Simulation summary

Formula, Symmetry, Theory, Result
NaSbBr4, C2/c, r2SCAN+rVV10, electron mass (at 2° from the normal to the ab plane) 0.62 m_e; electron mass (at 2° from a) 2.9 m_e; electron mass (along b) 3.5 m_e
AlBaLiAs2, C2/m, r2SCAN, electron mass (along b) 0.14 m_e; electron mass (at 6° from c) 1.2 m_e; electron mass (at 6° from the normal to the bc plane) 3.0 m_e
Ba2PdIrO6, C2/m, r2SCAN, electron mass (along b) 13 m_e; electron mass (at 17° from [10−1]) 14 m_e
C4H17MnN3O10S, P-1, r2SCAN+U+rVV10, electron mass (along b) 10 m_e
PaCeSi2O8, I-4m2, r2SCAN, electron mass (in the ab plane) 17 m_e; electron mass (along c) 8.0 m_e
V6O5F19, P1, r2SCAN+U+rVV10, electron mass (at 4° from the normal to the bc plane) 5.6 m_e; electron mass (at 4° from b) 6.4 m_e
RhScSr3O6, R-3c, r2SCAN, electron mass (in the ab plane) 7.7 m_e; electron mass (along c) 4.2 m_e
Tl2Ni3PtS6, P-3m1, r2SCAN, electron mass (in the ab plane) 0.50 m_e; electron mass (along c) 1.2 m_e
PrH2I, R-3m, r2SCAN+rVV10, electron mass (in the ab plane) 0.80 m_e; electron mass (along c) 1.3 m_e
CuBaP, P-6m2, r2SCAN, electron mass (in the ab plane) 1.1 m_e; electron mass (along c) 2.5 m_e
Na3CoN6O12, R-3, r2SCAN+U, electron mass (in the ab plane) 5.9 m_e; electron mass (along c) 2.8 m_e
NH4H2PO3, P21/c, r2SCAN+rVV10, electron mass (at 4° from [10−1]) 1.4 m_e; electron mass (at 18° from [101]) 3.7 m_e; electron mass (along b) 4.2 m_e
PdO2, Pnnm, r2SCAN, electron mass (along b) 1.2 m_e; electron mass (along c) 2.0 m_e; electron mass (along a) 2.8 m_e
HfNa2Te3, C2/m, r2SCAN+rVV10, electron mass (normal to the bc plane) 0.56 m_e; electron mass (along c) 1.0 m_e; electron mass (along b) 1.4 m_e
UIn2SrBr8, P-1, r2SCAN+U, electron mass (at 8° from b) 16 m_e
C40H24S2, P-1, r2SCAN+rVV10, electron mass (at 8° from b) 0.46 m_e; electron mass (at 24° from the normal to the bc plane) 4.1 m_e; electron mass (at 13° from the normal to the ab plane) 20 m_e
C12H15N5O3, P-1, r2SCAN+rVV10, electron mass (at 19° from b) 2.5 m_e; electron mass (at 27° from a) 12 m_e
ZrY3Li3Se8, R-3m, r2SCAN, electron mass (in the ab plane) 0.57 m_e; electron mass (along c) 1.3 m_e
Y2S3, C2/c, r2SCAN+rVV10, electron mass (at 4° from [10−1]) 0.47 m_e; electron mass (along b) 0.57 m_e; electron mass (at 6° from [101]) 0.60 m_e
OsCdAc2O8, P-1, r2SCAN, electron mass (at 4° from the normal to the bc plane) 0.68 m_e; electron mass (at 8° from [011]) 2.3 m_e; electron mass (at 10° from [01−1]) 6.7 m_e
C5H11NO5S, P-1, r2SCAN+rVV10, electron mass (at 19° from [1−1−1]) 1.1 m_e; electron mass (at 25° from a) 1.9 m_e; electron mass (at 13° from the normal to the ac plane) 5.0 m_e
BaGe2Br6, C2/m, r2SCAN+rVV10, electron mass (along b) 0.094 m_e; electron mass (along a) 4.1 m_e
AgYF4, Pnma, r2SCAN, electron mass (along a) 0.64 m_e; electron mass (along b) 0.65 m_e; electron mass (along c) 0.83 m_e
YPb2NaBr8, P2/m, r2SCAN+rVV10, electron mass (along [101]) 0.27 m_e; electron mass (at 3° from [10−1]) 3.0 m_e; electron mass (along b) 5.9 m_e
tetragonal pentaerythritol (C5H12O4), -, r2SCAN+rVV10, electron mass (in the ab plane) 0.62 m_e; electron mass (along c) 2.8 m_e
SnPb2Cl6, P42/mnm, r2SCAN+rVV10, electron mass (in the ab plane) 1.0 m_e; electron mass (along c) 0.36 m_e
MoVO5, P4/n, r2SCAN+U+rVV10, electron mass (in the ab plane) 1.7 m_e; electron mass (along c) 2.0 m_e
C12H12B2F4N4O, P21, r2SCAN+rVV10, electron mass (along b) 4.2 m_e
NpNa2I6, R-3, r2SCAN+rVV10, electron mass (in the ab plane) 23 m_e; electron mass (along c) 8.2 m_e
Ti2PtBa4O10, Cmce, r2SCAN, electron mass (along a) 0.83 m_e; electron mass (along c) 2.9 m_e
WTbBa2O6, C2/m, r2SCAN+U, electron mass (normal to the ab plane) 0.55 m_e; electron mass (along b) 0.56 m_e
OsLi2O5, Cc, r2SCAN, electron mass (at 8° from a) 4.0 m_e; electron mass (along b) 10 m_e; electron mass (at 8° from the normal to the ab plane) 33 m_e